DFT results

When Ta2N (space group #164) is calculated with RPBE (remark: not checked against measurements), the squared Drude plasma frequency (ħω_p)² along a is 29.9 eV² and the square of the intraband plasma energy along the c axis is 47.2 eV². When LiNi2Si (space group Fm-3m) is calculated with r2SCAN (remark: not checked against measurements), the squared Drude plasma energy is 48.7 eV².